First-principles data

According to DFT-HSE06, an aluminum interstitial (Al<sub>i</sub>) in AlN (total magnetization (μB): 0 for q = +3, 1 for q = +2, metastable minimum for q = +2) (remark: one charge is never the lowest (negative U)) has a mass-weighted displacement ΔQ between the charge states (+3/+2) of 5.24 amu^½ Å and a largest displacement of an atom between the charge states (+3/+2) of 0.63 Å.
At the DD-r2SCAN level, nitrogen replacing oxygen (N<sub>O</sub>) in α-Al<sub>2</sub>O<sub>3</sub> (space group R-3c, rhombohedral) (total spin moment of 1 μB in the 0 charge state and 0 μB in the -1 charge state) shows a mass-weighted displacement ΔQ between the charge states (0/-1) of 1.50 amu^½ Å and a largest displacement of an atom between the charge states (0/-1) of 0.13 Å.